DFT results

At the RPBE//rev-vdW-DF2 level, the surface reaction OH(ads) → H(ads) + O(ads) on Ni(111) shows an energy barrier for the surface reaction from the adsorbed initial state of 1.05 eV.
At the optB88-vdW//rev-vdW-DF2 level, the reaction MoHCp(CO)3(g) + 5 HCOOH(g) → Mo(s) + 13 CO(g) + 8 H2(g) (remark: this method missed its lab check, putting depositions too far uphill) shows a reaction energy from total electronic energies of 13.63 eV, a Gibbs free energy change at 200 °C for gaseous reactants and products each at 1 bar of 1.47 eV, a Gibbs free energy change at 300 °C for gaseous reactants and products each at 1 bar of -0.61 eV and a Gibbs free energy change at 400 °C for gaseous reactants and products each at 1 bar of -2.70 eV.
According to a collision-limit estimate on ωB97M-V//PBE0-D3(BJ) with Lindemann falloff, the gas-phase reaction AlBr → Al + Br (remark: not checked against measurements) has a log k upper limit (base 10, k in s⁻¹) at 300 °C and 100 Pa N₂ of -32.9.
According to LDA on r2SCAN+rVV10 geometries, a freestanding ZrO₂ membrane with (001) faces and 6 cation layers, derived from the monoclinic P21/c polymorph (1 O replaced by 2 Cl apiece on each surface per 27 Å² cell) (remark: not checked against measurements) has a specific surface energy (mean of both faces, relative to the crystal and free HCl and H2O at 0 K) of 0.6 J m⁻², an energy with respect to the bulk monoclinic (P21/c) phase and isolated HCl and H₂O molecules at 0 K of 165.1 meV per cation, a reaction energy ΔEr of the pristine film with HCl, releasing H₂O, per O replaced by 2 Cl (negative if favourable) of -2.092 eV and an absolute electrostatic potential energy difference between the vacuum regions on either side of the slab of 0.00 eV.
At the optB88-vdW//r2SCAN+rVV10 level, the reaction Hf(NMe2)4 → Hf(NMe2)3* + NMe2* (Hf(NMe2)4 = tetrakis(dimethylamido)hafnium) at a full inhibitor layer of 1-hexyne (bound by BuCCH → C6H9* + ½ H2; 5.4 per nm²) on W(110) (clean surface) (slab cell with a surface area of 1.48 nm²) (remark: not checked against measurements; from a constrained structure, not a true saddle) shows a transition-state energy referenced to the reactants at infinite separation of 5.19 eV, a barrier height measured from the adsorbed state of 6.04 eV and a transition-state energy difference between the inhibited and uninhibited surfaces (inhibited − uninhibited, each at its best site) of 8.16 eV.
According to HSE06 on r2SCAN geometries, a Ga atom (neighbours O at 1.83, 1.86, 1.87 and 1.91 Å; nearest metal Zn at 2.84 Å; 3.62 Å from the defect) at an O vacancy (charge +1; the missing O was bonded to 1 Ga and 2 Zn; nearest metals Zn at 1.6 Å, Ga at 1.8 Å, Zn at 2.4 Å, Ga at 3.2 Å and Zn at 3.4 Å) in amorphous Ga-Zn oxide (Ga:Zn = 1:2) (remark: a learned potential made the glass; this form is never the stable one in HSE06) has a s contribution to the local spin moment in the PAW sphere of -0.001 electrons, a p component of the local spin magnetization in the PAW sphere of -0.001 electrons and a local d spin magnetization in the PAW sphere of 0.000 electrons.
At the RPBE level, the Ag_Zr defect in cubic ZrN (remark: not checked against measurements) shows a relaxation volume ΔV_rel of 3.1 Å3, a slope of the defect formation energy versus biaxial strain in the (001) plane (tensile positive) of -71 meV/% and a strain derivative of the defect formation energy under uniaxial tension along [100] of -29 meV/%.
At the HSE06 level, a vacancy on B's site in zincblende BP (F4̄3m, cubic) (charge state -3) (remark: from a small supercell, whose images affect the defect strongly; a lower structure may have been missed; this charge state may not be the stable one) shows a distance of the 4 nearest-neighbour P atoms from the vacant lattice site of 1.88 Å.
According to ωB97M-V/C-PCM//B3LYP-D4, ethylenediamine-assisted hydrolysis of the Si–N bond in the silicon nitride cluster model Si(NHSiH₃)₂(OH)-NHSiH₃ in aqueous solution (3 extra explicit H2O, [etchant] = 1 M, associative pathway) (remark: this method missed its lab check; the change with temperature is unreliable; ωB97M-V's Si-N barriers are far below those from measured etch rates) has a per-bond log10 TST rate (rate in s⁻¹) for 1 M etchant at T = 80 °C of 1.0.
At the RPBE//rev-vdW-DF2 level, N₂ on the (111) surface of rhodium precovered with 9.9 oxygen atoms per nm² (lateral cell area: 1.01 nm²) (remark: the same calculation in rev-vdW-DF2 missed its lab check on clean surfaces; the search may have missed a lower arrangement of the layer; it binds differently on the clean surface) shows an adsorption energy penalty vs. the clean surface (positive = weaker binding) of 0.27 eV.
According to LAK on r2SCAN geometries, an O atom (neighbours Zn at 2.00 Å (which has 4 O), In at 2.04 Å (5 O), Ga at 2.04 Å (5 O), In at 2.33 Å (5 O); 2.92 Å from the defect) at an O vacancy (charge 0; the missing O was bonded to 2 In and 2 Zn; nearest metals Zn at 1.7 Å, In at 1.9 Å, In at 2.1 Å, Zn at 2.6 Å and Zn at 3.2 Å) in amorphous InGaZnO4 (cooled at 270 K/ps) (remark: such values missed their lab check; a learned potential made the glass) has a ¹⁷O C_Q of -2.73 MHz and an EFG asymmetry parameter η of 0.49.
According to LAK on r2SCAN geometries, an O atom (bonded to 3 In and 1 Zn; to 4 In without the defect; 3.69 Å from the defect) at interstitial H (charge -1; as a hydroxyl; nearest metals In at 2.7 Å, In at 2.8 Å, In at 2.9 Å, Ga at 2.9 Å and Zn at 3.1 Å) in a-InGaZnO (In:Ga:Zn = 3:1:1) (remark: such values missed their lab check; a learned potential made the glass; it may ionize in a larger cell; metals trap two of the electrons, and in HSE06 such forms are almost never as stable as charge +1; includes a lasting rearrangement of the glass) has a ¹⁷O C_Q of -1.94 MHz.